Compound & Symmetry & Theory & Remark & B/G ratio & Longitudinal wave velocity [km s⁻¹] & Transverse elastic wave velocity v$_{t}$ [km s⁻¹] & Average speed of sound [km s⁻¹] & Debye characteristic temperature [K] & Minimum lattice contribution to the thermal conductivity [W/m-K] \\
\hline
C12H14Cl2N2O8 & P-1 & r2SCAN+rVV10 & - & 2.51 & 3.88 & 1.98 & 2.22 & 309 & 0.95 \\
Ba$_{6}$PdAg & R$\bar{3}$, No. 148 & r²SCAN & metallic, and in good metals electrons carry most of the heat & 1.97 & 2.25 & 1.24 & 1.38 & 109 & 0.18 \\
TiPdAuZn & F$\bar{4}$3m, No. 216 & r²SCAN & metallic, and in good metals electrons carry most of the heat & 5.75 & 4.20 & 1.58 & 1.79 & 214 & 0.66 \\
Fe$_{3}$Co & R$\bar{3}$m, No. 166 & r²SCAN & metallic, and in good metals electrons carry most of the heat & 1.90 & 6.37 & 3.54 & 3.94 & 520 & 1.5 \\